Simulation summary

* NiAg3In8 in P422: r2SCAN E_form -0.05 eV/atom
* trigonal lithium hexafluorohafnate in P-31m: PBEsol E_form -3.49 eV/atom
* trigonal HfNbAlC in P-3m1: PET-MAD-S 1.6 (machine-learned potential) E_form -0.69 eV/atom
* BaSrHgBi2 in Ima2: PBE (remark: doubtful: it includes the strain energy of another functional's geometry) E_form -0.68 eV/atom
* tetragonal Ni3Ag3Sn2 in P-4m2: SevenNet-l3i5 (machine-learned potential) (remark: doubtful: it relaxed to a cell whose proportions differ from the given one's by over 8%) E_form -0.04 eV/atom
* orthorhombic Co2Pd3PtNi2 in Amm2: PET-OMat-S (machine-learned potential) E_form 0.01 eV/atom
* monoclinic ordered In0.5Ga0.5Se in Cm, atomically thin sheet, 1 layer: MACE-MPA-0+D3(BJ) (machine-learned potential) E_form -0.49 eV/atom
* hexagonal CaMgCdS3 in P-62m: BLYP E_form -1.40 eV/atom